DFT results

Task: estimate the r2SCAN+rVV10 result for polar orthorhombic (Pca21) ZrO2 with Zn on 3.12% of the cation sites and compensating vacancies on 1.56% of the O sites (stress-free, one quasi-random Zr31ZnO63 cell, single domain, axis 1 the long one and 3 along the polarization as counted from fluorite) (remark: not checked against measurements).
Answer: elastic stiffness constant C44 80 GPa, elastic stiffness constant C55 79 GPa and elastic stiffness constant C66 114 GPa

Q: What does r²SCAN give for ZrO2:Sc (Pca2₁, 6.25% cation-site substitution, 1.56% of O sites vacant for charge balance) ((111) layer strained biaxially by -3%, random alloy modelled by a single Zr30Sc2O63 SQS, no domain walls, long axis as 1 and polarization direction as 3, fluorite taken as the nonpolar reference) (remark: not checked against measurements)?
A: The elastic stiffness constant C44 is 81 GPa, the elastic stiffness constant C55 is 85 GPa and the elastic stiffness constant C66 is 119 GPa.

Task: estimate the r²SCAN result for polar orthorhombic (space group No. 29) ZrO2 co-substituted with Y (6.25% of cation sites) and Sc (6.25% of cation sites) plus compensating O-site vacancies (3.12% of O sites) (fully relaxed (zero stress), one Zr28Y2Sc2O62 SQS realization, single ferroelectric domain, Voigt axes 1 ∥ long lattice vector and 3 ∥ P counted from fluorite) (remark: not checked against measurements; a more distorted form of the stress-free polar phase is lower).
Answer: elastic stiffness constant C44 70 GPa, elastic stiffness constant C55 62 GPa and elastic stiffness constant C66 93 GPa

Task: estimate the r2SCAN+rVV10 result for polar orthorhombic (Pca21) Hf0.5Zr0.5O2 with Ti on 6.25% of the cation sites ((001) film at -1% biaxial strain, one quasi-random Hf15Zr15Ti2O64 cell, single domain, axis 1 the long one and 3 along the polarization as counted from fluorite) (remark: not checked against measurements).
Answer: elastic stiffness constant C44 93 GPa, elastic stiffness constant C55 96 GPa and elastic stiffness constant C66 141 GPa